formula & space group & method & result \\
\hline
cobalt arsenate & Cmce & r²SCAN+U & average voltage vs. Li down to 1.5 V 2.65 V; specific capacity for lithium down to 1.5 V 354 mAh/g; volumetric change when discharged against lithium to a 1.5 V cut-off 40 %; fraction of the capacity that full reduction of Co could account for 100 % \\
FeB3O6 & P63/mmc & r²SCAN+U & average voltage vs. Li down to 1.5 V 2.50 V; specific capacity for lithium down to 1.5 V 436 mAh/g; volumetric change when discharged against lithium to a 1.5 V cut-off -23 %; fraction of the capacity that full reduction of Fe could account for 100 % \\
MnHfF₈ & P4₂/mmc & DFT-r2SCAN & average voltage vs. Li down to 1.5 V 3.23 V; specific capacity for lithium down to 1.5 V 278 mAh/g; volumetric change when discharged against lithium to a 1.5 V cut-off -10 % \\